Formula & Case & Theory & Remark & Isotropic ¹⁷O hyperfine constant a_iso [MHz] & Smallest-magnitude principal value of the ¹⁷O hyperfine tensor [MHz] & ¹⁷O hyperfine tensor eigenvalue of second-largest magnitude [MHz] & Principal ¹⁷O hyperfine coupling constant of largest magnitude [MHz] \\
\hline
amorphous In-Ga-Zn oxide (In:Ga:Zn = 1:1:2) & O atom (neighbours Ga at 1.88 Å (which has 3 O), Ga at 1.88 Å (4 O), In at 2.17 Å (4 O); 5.83 Å from the defect) at an O vacancy (charge +1; the missing O was bonded to 2 Ga and 1 Zn; nearest metals Ga at 1.9 Å, Zn at 2.3 Å, Ga at 2.4 Å, Zn at 3.1 Å and Ga at 3.5 Å) & LAK on r²SCAN geometries & not checked against measurements; a learned potential made the glass; this form is never the stable one in HSE06 & -105 & -96.0 & -96.0 & -124 \\
amorphous In-Ga mixed oxide with a molar In-to-Ga ratio of 2:1 & O atom (neighbours Ga at 1.89 Å (which has 5 O), In at 2.18 Å (6 O), In at 2.24 Å (5 O), In at 2.26 Å (6 O); 3.58 Å from the defect) at an O vacancy holding one H (charge 0; as H on metal; the missing O was bonded to 2 In and 2 Ga; nearest metals In at 1.8 Å, Ga at 2.1 Å, In at 2.5 Å, Ga at 2.9 Å and In at 3.0 Å) & LAK on r²SCAN geometries & not checked against measurements; a learned potential made the glass; it may ionize in a larger cell; this form is never the stable one in HSE06 & -49.6 & -40.4 & -40.5 & -67.9 \\
amorphous Ga-Zn mixed oxide with a molar Ga-to-Zn ratio of 5:1 & O atom (neighbours Ga at 1.82 Å (which has 3 O), Zn at 1.93 Å (5 O), Ga at 2.00 Å (5 O); 3.63 Å from the defect) at an O vacancy holding one H (charge 0; as H on metal; the missing O was bonded to 3 Ga; nearest metals Ga at 1.8 Å, Ga at 1.9 Å, Ga at 2.5 Å, Ga at 3.0 Å and Zn at 3.0 Å) & r2SCAN meta-GGA & not checked against measurements; a learned potential made the glass; this form is never the stable one in HSE06 & -33.1 & -21.8 & -22.2 & -55.2 \\
amorphous In-Zn mixed oxide with a molar In-to-Zn ratio of 5:1 & O atom (neighbours Zn at 1.85 Å (which has 3 O), Zn at 1.98 Å (4 O), In at 2.08 Å (4 O); 2.38 Å from the defect) with the most spin in its sphere at interstitial H (charge 0; as H on metal; nearest metals Zn at 1.8 Å, In at 2.2 Å, In at 2.8 Å, In at 3.0 Å and Zn at 3.1 Å) & HSE06 on r²SCAN geometries & a learned potential made the glass; the structure isn't a minimum in HSE06; this form is never the stable one in HSE06 & -17.0 & 37.0 & 39.0 & -126 \\
amorphous In-Zn oxide (In:Zn = 1:2) & O atom (neighbours Zn at 1.95 Å (which has 5 O), Zn at 1.97 Å (4 O), Zn at 2.00 Å (5 O), In at 2.14 Å (6 O); 3.02 Å from the defect) at an O vacancy with one H 2.7 Å away (charge 0; as H on metal; the missing O was bonded to 1 In and 3 Zn; the metals nearest to the vacant site are Zn at 1.8 Å, Zn at 1.9 Å, Zn at 1.9 Å, In at 2.6 Å and In at 2.9 Å) & r2SCAN meta-GGA & not checked against measurements; a learned potential made the glass; it may ionize in a larger cell; this form is never the stable one in HSE06 & -32.0 & -25.3 & -25.4 & -45.4 \\
amorphous oxide with a metal composition of In:Ga:Zn = 1:1:4 & O atom (neighbours Ga at 1.86 Å (which has 4 O), Ga at 1.87 Å (3 O), Zn at 2.00 Å (4 O); 3.33 Å from the defect) at an O vacancy holding one H (charge 0; as H on metal; the missing O was bonded to 1 Ga and 2 Zn; nearest metals Zn at 1.7 Å, Ga at 1.8 Å, Zn at 2.1 Å, Zn at 3.1 Å and Zn at 3.2 Å) & HSE06 on r²SCAN geometries & not checked against measurements; a learned potential made the glass; it may ionize in a larger cell; this form is never the stable one in HSE06 & -62.8 & -50.0 & -50.6 & -87.7 \\
amorphous oxide with a metal composition of In:Ga:Zn = 2:3:1 & O atom (neighbours Ga at 1.82 Å (which has 3 O), Zn at 2.00 Å (4 O), In at 2.11 Å (5 O); 2.86 Å from the defect) at an O vacancy holding one H (charge 0; as H on metal; the missing O was bonded to 1 In, 2 Ga and 1 Zn; nearest metals Ga at 1.9 Å, Zn at 2.1 Å, Ga at 2.5 Å, In at 2.7 Å and Ga at 3.3 Å) & LAK on r²SCAN geometries & not checked against measurements; a learned potential made the glass; it may ionize in a larger cell; this form is never the stable one in HSE06 & -56.1 & -48.8 & -49.0 & -70.5 \\
amorphous In-Ga-Zn oxide (In:Ga:Zn = 1:4:1) & O atom (neighbours Ga at 1.86 Å (which has 4 O), Zn at 1.90 Å (4 O), Ga at 1.98 Å (4 O); 2.57 Å from the defect) at an O vacancy (charge +1; the missing O was bonded to 2 Ga and 1 Zn; nearest metals Ga at 1.7 Å, Ga at 2.5 Å, Zn at 2.6 Å, Ga at 2.9 Å and Ga at 3.5 Å) & HSE06 on r²SCAN geometries & not checked against measurements; a learned potential made the glass; it may ionize in a larger cell; this form is never the stable one in HSE06 & -125 & -117 & -118 & -139 \\